DFT results

## amorphous In-Zn oxide (In:Zn = 2:1), O atom (bonded to 3 In; 2.65 Å from the defect) at interstitial H (charge -1; as a hydroxyl; nearest metals In at 2.6 Å, In at 2.8 Å, In at 2.8 Å, In at 2.8 Å and In at 3.2 Å)
LAK on r2SCAN geometries results
remark: such values missed their lab check; a learned potential made the glass; it may ionize in a larger cell; metals trap two of the electrons, and in HSE06 such forms are almost never as stable as charge +1; includes a lasting rearrangement of the glass
quadrupole coupling C_Q of ¹⁷O: 4.34 MHz